Simulation summary

Ni2SnSb (P-6m2) by DFT-r2SCAN → ρλ figure of merit for basal-plane transport 8.051 10⁻¹⁶ Ω m², ρλ figure of merit for c-axis transport 15.72 10⁻¹⁶ Ω m²
Ga2AlN2P (Cm) by PET-OMAD-S (machine-learned potential) → V/N 14 Å^3/atom
MgCd2Hg2Se5 (I-4m2) by MACE-MPA-0 (machine-learned potential) (remark: without LO-TO splitting) → top zone-centre optical mode 270 cm-1
TiTa5 (C2/m) by DFT-PBEsol → V/N 17 Å^3/atom
hexagonal CsAcSe2 (P63/mmc), (11-20) plane strained biaxially by -0.8% by DFT-r2SCAN → static εr 11
rhombohedral Zr2B (R3m) by MACE-MPA-0 (machine-learned potential) → V/N 17 Å^3/atom
tetragonal HgZn4Te5 (I-4m2) by SCAN (remark: doubtful: it includes the strain energy of another functional's geometry) → formation energy per atom -0.4 eV atom⁻¹
rhombohedral GeSi3 (R3m), (0001) plane strained biaxially by -1.6% by DFT-PBEsol → elastic strain energy 7.037 meV/atom, average in-plane stress (tensile positive) -3.490 GPa
tetragonal HfZnGa2 (P4/mmm) by MS2 → average DOS within approximately ±0.2 eV of the Fermi level 0.272 states/eV per atom, average electron speed at the Fermi level 8.346 10⁵ m/s
orthorhombic SnSiO4 (Pmmm) by DFT-PBEsol → V/N 10 Å^3/atom
L10 MnPd (P4/mmm), uniaxial ε_[001] = +3%, ε⊥ = 0 by DFT-PBEsol → average DOS within approximately ±0.4 eV of the Fermi level 0.570 states/eV per atom, ω_max(Γ) of the simulation cell 203.4 cm-1, maximum local spin moment 3.769 Bohr magnetons, elastic strain energy 8.935 meV/atom, σ_uniaxial (tensile > 0) 6.551 GPa; vs observed: unstrained MnPd (CuAuI type, P4/mmm): ordered moment = 4.4 μB (for Mn, 298 K, neutron diffraction)
InAlSe2 (C2/m) by DFT-HSE06 → frequency of the lowest Γ-point optical mode (negative values denote imaginary frequencies) 15.04 cm-1
cubic ScPdCuSn (F-43m) by PET-MAD-S 1.6 (machine-learned potential) → frequency of the lowest Γ-point optical mode (negative values denote imaginary frequencies) 92.86 cm-1
Ir2SbAsTe2 (Pm) by DFT-PBEsol → calculated energy band gap 0.0 eV
La4Sc (I4/m) by DFT-r2SCAN → average DOS within approximately ±0.2 eV of the Fermi level 1.488 states/eV per atom, polarization-averaged intraband plasma energy 3.286 eV, ωp (basal plane) 3.073 eV, intraband plasma energy for polarisation parallel to the c axis 3.674 eV, direction-averaged ρλ 15.70 10⁻¹⁶ Ω m², ρλ figure of merit for basal-plane transport 18.44 10⁻¹⁶ Ω m²
Ta5V (Cmmm), +2.25% biaxial strain in the (010) plane by HISS → calculated energy band gap 0.0 eV